Calculated properties

Formula, Space group, Theory, Result
Y3MgAgAu2Cd2, #38, r2SCAN, mean atoms-in-molecules (AIM) charge on Y 1.71 e; mean atoms-in-molecules (AIM) charge on Mg 1.39 e; mean atoms-in-molecules (AIM) charge on Ag -1.44 e; mean atoms-in-molecules (AIM) charge on Au -2.10 e; mean atoms-in-molecules (AIM) charge on Cd -0.44 e
Ga6Sn, P4/nbm, r2SCAN, mean Bader atomic volume of gallium 18.7 Å^3; mean Bader atomic volume of tin 25.3 Å^3
K2SrUSe4, #10, r²SCAN+rVV10, saturation magnetization 0.094 T
TlScPuBr6, P-31c, r²SCAN+U, Tl 6s PDOS per atom integrated over occupied states 2.0; centroid of the occupied Tl 6s PDOS (E_VBM = 0) -6.45 eV; Tl 6p PDOS per atom integrated over occupied states 0.7; Sc 3d PDOS per atom integrated over occupied states 1.5; Pu 6d PDOS per atom integrated over occupied states 1.3; Pu 5f PDOS per atom integrated over occupied states 5.8
YRh8P2, #12, r2SCAN, formation energy from the elements -0.64 eV per atom
Nb6VMo, I4/mmm, r2SCAN, unscreened Drude plasma energy 6.48 eV; minimum unscreened plasma energy over polarizations 5.79 eV; energy of the lowest plasmon mode 10.67 eV; plasmonic quality factor −ε_1/ε_2 at 633 nm 0.16; absorptance averaged over the solar spectrum in the opaque limit 32 %; visible light transmission (VLT) through a 10 nm film 19 %
Sr2Pd3AuSb4, #115, r2SCAN, "Drude plasma energy ħΩ_p 3.98 eV; rms Fermi velocity ⟨v_F²⟩^(1/2) 6.61 ×10⁵ m/s; ρ_0λ product 21.5 ×10⁻¹⁶ Ω m²; ω_p,min 3.23 eV; ω_p,max 4.31 eV; resistivity–mean free path product along the best axis 18.3 ×10⁻¹⁶ Ω m²"
Li2Tl2SeS3, #5, HSE06, calculated smallest direct gap 1.96 eV; calculated electronic band gap E_g with SOC included 1.93 eV; calculated spin-orbit-corrected direct band-gap energy 1.93 eV
Tl2CoF6, #12, HSE06, calculated smallest direct gap 0.94 eV
La2Rh3PdSi4, P-4m2, r2SCAN, "Pd 4d PDOS per atom integrated over occupied states 9.2; palladium 4d band centre (filled states only, Fermi level at zero) -4.02 eV; Si 3p PDOS per atom integrated over occupied states 2.7; silicon 3p band centre (filled states only, Fermi level at zero) -3.41 eV"
Ca3SbAs, Cmce, r2SCAN, r2SCAN gap without SOC 0.15 eV
K3Cr3TiO8, R-3m, HSE06, largest magnitude of the magnetisation integrated over one Cr-centred atomic sphere 2.48 μB
Y3AgIn2, #123, r2SCAN, Re ε_r at 633 nm wavelength -0.67; imaginary part of the dielectric constant at a wavelength of 633 nm 24
SrAu4Cd2, #139, r2SCAN, reflectivity at 450 nm 64 %; reflectivity at 550 nm 74 %; reflectivity at 633 nm 68 %; reflectivity at 650 nm 67 %
Sr3MgIn2, Cmmm, r2SCAN, L* (CIELAB colour) 82; CIELAB a* -1; b* (CIELAB color) 0.00; CIELAB chroma C* 1
RaP3, #14, r²SCAN+rVV10, formation energy from the elements -0.78 eV per atom